## chd adsorbed on Mo(110), chd: 1,3-cyclohexadiene
detailed balance with unit sticking on r2SCAN+rVV10//rev-vdW-DF2 results
remark: the same calculation in rev-vdW-DF2 missed its lab check on binding energies
log10 k_des(200 °C) in s⁻¹: -14.8
log10 k_des(300 °C) in s⁻¹: -9.1
log10 k_des(400 °C) in s⁻¹: -5.1